orthorhombic Mg2HfO4 in Imma
functional: DFT (PBEsol)
calculated VBM–CBM gap: 4.26 eV

rhombohedral Al5PBi2Sb2 in R3m
functional: MACE-MPA-0 (machine-learned potential)
compression modulus: 54 GPa

monoclinic Sc2InAlN4 in C2/m
functional: DFT (PBEsol)
Debye temperature derived from elastic moduli: 721.9 K

trigonal B6Sb5P in P31m, shear strain of +3% between the [11-20] and [0001] directions
functional: DFT (r2SCAN)
average nearest-neighbor distance: 2.131 angstrom
shortest P nearest-neighbour distance: 1.981 angstrom
largest P–ligand distance in the first coordination shell: 2.001 angstrom

tetragonal CoCu5 in P4/mmm, +2.25% strain applied along the [001] axis
functional: PBEsol+DMFT
maximum dynamically screened moment of a d shell in the paramagnetic state: 1.183 μB
largest equal-time local magnetic moment of any d shell: 1.683 μB
mass enhancement factor: 3.107

monoclinic Pb2Cd2S3Te in Pm
functional: SevenNet-0 (machine-learned potential)
compression modulus: 31 GPa

tetragonal Hf2Co in I4/mcm
functional: rVV10
volume per atom: 18.2 A^3/atom

monoclinic BaCaAg2AsP in C2/m
functional: hybrid DFT (HSE06)
volume per atom: 24.2 A^3/atom

rhombohedral Cd7Se5Te2 in R-3m
functional: DFT (r2SCAN)
volume per atom: 24.4 A^3/atom

tetragonal SrRuGe3 in I4mm
functional: DFT (r2SCAN)
300 K lattice-scattering resistivity in the basal plane: 51.27 micro-ohm cm
c-axis electron-phonon resistivity at 300 K: 58.17 micro-ohm cm
λ: 0.719
conduction-electron mean free path at 300 K: 3.594 nm

triclinic CuHg2As2O8 in P-1
functional: hybrid DFT (HSE06)
remark: doubtful: two programs disagree under PBEsol
average nearest-neighbor distance: 1.757 angstrom
c: 7.964 angstrom
avg. distance from Hg to its 5 NNs: 2.534 angstrom

orthorhombic In3AlP2Sb2 in Pmm2, in the unit cell of In3AlP2As2
functional: DFT (r2SCAN)
calculated VBM–CBM gap: 0.84 eV